Simulation summary

* Sn3NbTaS7Se3 in Cm, no. 8: r²SCAN+D3(BJ) mixing energy relative to Nb2Sn3S7Se3 and Ta2Sn3S7Se3 in the Cm structure -1.209 meV atom⁻¹